Ag₃Zn (C2/m); r²SCAN; electric field gradient V_zz at Zn: -1.36 ×10²¹ V/m²; η_Q(Zn): 0.15; absolute value of eQV_zz/h at the zinc nucleus: 4.00 MHz; highest Zn NQR frequency: 1.19 MHz
Mg₅MnS₆ (C2/m); r²SCAN; elastic constant C44: 54.2 GPa; elastic constant C55: 54.2 GPa; elastic constant C66: 55.9 GPa; elastic constant C15: 2.4 GPa; elastic constant C25: -2.5 GPa; elastic constant C35: 0.0 GPa
CuCd₂GaSe₄ (I-42m); r2SCAN+rVV10; bulk modulus K: 62 GPa
K2YNpS4 (P2/m); HSE06; calculated min. direct gap: 1.50 eV
Ba2LaYS4 (P2/m); HSE06; calculated energy gap: 0.00 eV
Y₃Pt₂Ge₄ (C2/m); r²SCAN; unscreened free-carrier plasma energy ħω_p: 3.13 eV; minimum unscreened ħω_p over polarizations: 2.65 eV; energy of the lowest-lying plasmon: 15.21 eV; solar absorptivity of the opaque material: 49 %; visible light transmission (VLT) through a 10 nm film: 33 %; hyperbolic window width: 0.00 eV
La₂Y₃ScTe₆ (C2/m); r2SCAN+rVV10; occupation n_5d per La atom: 2.3; occupation n_4f per La atom: 0.2; occupied La 4f band centre relative to E_F: -1.98 eV; occupation n_4d per Y atom: 2.2; occupation n_3d per Sc atom: 1.9; occupied Sc 3d band centre relative to E_F: -2.51 eV
La₂ScAl₂ (P4/mbm); r²SCAN; g(E_F): 1.13 per eV per atom
CsMnNpCl₆ (Imma); r2SCAN+U; calculated min. direct gap: 2.67 eV; calculated E_g^SOC: 2.53 eV
Pt2NiGe (I4/mcm); r²SCAN; occupation n_4p per Ge atom: 2.7; occupied Ge 4p band centre relative to E_F: -5.50 eV
Zr₂BiAs (R-3m); r²SCAN; Zr 4d PDOS at E_F (states/eV/Zr atom): 0.70; Bi 6s PDOS at E_F (states/eV/Bi atom): 0.007; Bi 6p PDOS at E_F (states/eV/Bi atom): 0.11; As 4s PDOS at E_F (states/eV/As atom): 0.004; As 4p PDOS at E_F (states/eV/As atom): 0.041
calcium borophosphate (CaBPO₅) (P3₁21); r²SCAN; avg. Bader charge (Ca): 1.70 e; avg. Bader charge (B): 2.45 e; avg. Bader charge (P): 3.88 e; avg. Bader charge (O): -1.60 e
Mg₈Ir₂Bi (Cm); r²SCAN; plasma frequency: 3.62 eV; root-mean-square Fermi velocity: 5.57 ×10⁵ m/s; ρλ: 22.8 ×10⁻¹⁶ Ω m²; ω_p,min: 2.78 eV; max. plasma freq.: 4.11 eV; best-axis ρλ: 16.8 ×10⁻¹⁶ Ω m²
Cs2B2S3O13 (P21/c); r²SCAN; effective hole mass along the crystallographic c axis: 6.5 m₀
CuGeF₅ (Immm); r²SCAN; E above hull: 90 meV atom⁻¹; energy of cohesion: 3.90 eV/atom; calculated density: 4.19 g/cc
CaGe(PO4)2 (C2/m); r²SCAN; ΔE(VB1–VB2): 0.30 eV
C₁₇H₉F₄N (P-1); r2SCAN+rVV10; avg. Bader charge (C): 0.21 e; avg. Bader charge (H): 0.06 e; avg. Bader charge (N): -1.32 e; avg. Bader charge (F): -0.68 e
CaAu₂Ga₅ (C2/m); r²SCAN; electric field gradient V_zz at Ca: 2.70 ×10²¹ V/m²; η_Q(Ca): 0.24; absolute value of eQV_zz/h at the calcium nucleus: 2.66 MHz; highest Ca NQR frequency: 0.568 MHz
La₆Rh₂IrTe₃ (C2/m); r2SCAN+rVV10; mean imaginary part of the interband dielectric function from 800 to 2500 nm: 6.6
Ba₂InO (Cmcm); r2SCAN+rVV10; g(E_F): 0.31 per eV per atom
SrScZn₁₇ (R3m); r²SCAN; absolute value of eQV_zz/h at the scandium nucleus: 2.21 MHz; highest Sc NQR frequency: 0.473 MHz
Er₃Au₃Sb₄ (I-43d); r²SCAN; electric field gradient V_zz at Sb: -23.0 ×10²¹ V/m²; η_Q(Sb): 0.00; absolute value of eQV_zz/h at the antimony nucleus: 302 MHz; highest Sb NQR frequency: 90.5 MHz
KNaPdTe₂ (Cmc2₁); r2SCAN+rVV10; E above hull: 24 meV atom⁻¹; energy of cohesion: 3.15 eV/atom; calculated density: 4.75 g/cc; ΔH_f (incl. SOC): -0.843 eV/atom
TlCdPaBr₆ (P-31c); r2SCAN+rVV10; occupation n_6s per Tl atom: 2.0; occupied Tl 6s band centre relative to the VBM: -5.51 eV; occupation n_6p per Tl atom: 0.8; occupation n_4d per Cd atom: 10; occupied Cd 4d band centre relative to the VBM: -9.29 eV; occupation n_6d per Pa atom: 2.2
TiTaMo (P3m1); r²SCAN; electric field gradient V_zz at Ti: 0.12 ×10²¹ V/m²; η_Q(Ti): 0.00; absolute value of eQV_zz/h at the titanium nucleus: 0.721 MHz; highest Ti NQR frequency: 0.154 MHz; electric field gradient V_zz at Ta: -5.70 ×10²¹ V/m²; η_Q(Ta): 0.00
Co₃RhTe₈ (C2/m); r2SCAN+rVV10; wavelength of the dip in reflectivity: 740 nm; minimum reflectance of the dip: 49 %
Ca3VBr8 (R-3m); r2SCAN+U+rVV10; in-plane (ab) electron effective mass: 2.1 m₀; electron effective mass along [001]: 2.7 m₀
MnNiCuGa (F-43m); r²SCAN; V/N: 12.4 Å^3/atom
Pd5Ag2Au5 (C2/m); r²SCAN; reflectivity at 450 nm: 51 %; reflectivity at 550 nm: 56 %; reflectivity at 633 nm: 60 %; reflectivity at 650 nm: 61 %
Rb₂BaSnSb₂ (Pmc2₁); r2SCAN+rVV10; occupation n_5p per Sn atom: 2.7; occupation n_5s per Sb atom: 1.7; occupied Sb 5s band centre relative to the VBM: -8.62 eV; occupation n_5p per Sb atom: 4.3; occupied Sb 5p band centre relative to the VBM: -1.67 eV
Rb2CoS2 (Ibam); r2SCAN+rVV10; occupation n_4p per Rb atom: 6.0; occupied Rb 4p band centre relative to the VBM: -11.44 eV; occupation n_3d per Co atom: 7.5; occupied Co 3d band centre relative to the VBM: -2.24 eV; occupation n_3p per S atom: 5.2; occupied S 3p band centre relative to the VBM: -2.46 eV
TlSrMoF6 (P-31c); r2SCAN+U; electric field gradient V_zz at Tl: 1.34 ×10²¹ V/m²; η_Q(Tl): 0.00; electric field gradient V_zz at Sr: 8.02 ×10²¹ V/m²; η_Q(Sr): 0.00; absolute value of eQV_zz/h at the strontium nucleus: 59.1 MHz; highest Sr NQR frequency: 9.85 MHz